Simulation summary

| Crystal | Symmetry | System | measured | Theory | Result |
|---|---|---|---|---|---|
| hexagonal WSi2 | - | - | density = 10.12 g/cm³ (CrSi2 type (C40), X-ray density) | r²SCAN | mass density 9.96 g/cm^3; E_compound − E_competing phases 72 meV per atom; atomization energy per atom 6.01 eV per atom |
| Al10Ge2O19 | Cmc21 | - | - | r²SCAN | conduction-band density of states effective mass 0.74 m0; hole density-of-states effective mass 8.40 m0; smallest vertical gap to the next band up among states near the conduction band edge 1.12 eV; smallest principal value of the conduction-band effective mass tensor 0.54 m0; m*_e along the heaviest axis 2.09 m0; splitting between the spin-up and spin-down conduction band minima 0.00 eV |
| TaNi2Ru | P4/mmm | (111) facet | - | r²SCAN | workfunction 4.95 eV |
| NbS2 | P63/mmc | - | NbS2 (phase not stated): formation enthalpy = -356 kJ/mol (298.15 K) | r2SCAN+rVV10 | enthalpy of formation -1.21 eV per atom |
| K8LiAg7Bi8Cl40 | C2 | - | - | HSEsol | calculated VBM–CBM gap 3.61 eV |
| BiSc3S6 | Pnma | - | - | r²SCAN | V/N 22.3 Å3/atom |
| Li2SnN2 | P-3m1 | - | - | r2SCAN+rVV10 | mass density 5.38 g/cm^3; E_compound − E_competing phases -81 meV per atom; atomization energy per atom 3.69 eV per atom |
| Ba2HfO4 | I4/mmm | (001) facet | - | r2SCAN+rVV10 | ionisation energy 3.88 eV |